Q: What does r2SCAN give for Mo11Cr5 (Pm)?
A: The mass per unit volume is 9.23 g cm⁻³, the energy relative to the most stable decomposition products is 119 meV/atom, the cohesive energy (E_coh) is 4.84 eV/atom and the density of states at the Fermi energy is 0.35 per eV per atom.

Q: What does r2SCAN give for zinc-blende GaAs (F-43m)?
A: The clamped-ion permittivity ε∞ computed with the r2SCAN functional is 11.64.
When it is measured, the electronic permittivity is 10.9 (300 K).

Task: estimate the r2SCAN+D4 result for 1T-HfS2 (P-3m1).
Answer: heat of formation -1.81 eV/atom

Task: estimate the r2SCAN+rVV10 result for YNi2Ge2 (I4/mmm).
Answer: avg. imaginary dielectric constant from band-to-band transitions (800–2500 nm) 23.4, ⟨σ_abs⟩/V over the 700–1350 nm band for a small sphere in H₂O 8.6 μm² per μm³ and ⟨σ_abs⟩/V over the 400–700 nm band for a small sphere in H₂O 19.8 μm² per μm³

Task: estimate the r2SCAN result for SrInBi2 (P4/mmm).
Answer: incompressibility 40 GPa

Q: What does r2SCAN give for LaO(O2) (Cmcm) (remark: the magnetic order is undecided)?
A: The max. atomic moment is 0.33 μ_B, the magnetization is 0.00 T and the lowest energy among non-FM spin configurations, referenced to FM is -1 meV per magnetic atom.

Task: estimate the r2SCAN+rVV10 result for Ga2GeTe (I-42d) (gap: G0W0, wavelength: 248, thickness: 500).
Answer: calculated Kane energy EP of the lowest direct interband transition 11.50 eV

Task: estimate the HSE06 result for Sr2HfO4 (P42/ncm) (temperature: 300).
Answer: κL along the highest-κL direction (BTE, HSE06, 300 K) 2.67 W m-1 K-1, average isotopically pure lattice thermal conductivity at 300 K (BTE, HSE06) 2.25 W m-1 K-1, 4ph share of the total scattering rate of heat-carrying phonons at 300 K (HSE06 phonon BTE) 12.1 %, Λ at κ_cum/κL = 0.5 (HSE06 phonon BTE, 300 K) 6.0 nm, κph(300 K) along a from HSE06 Boltzmann transport calculations 2.67 W m-1 K-1 and b-axis lattice thermal conductivity at 300 K (HSE06, phonon BTE) 2.67 W m-1 K-1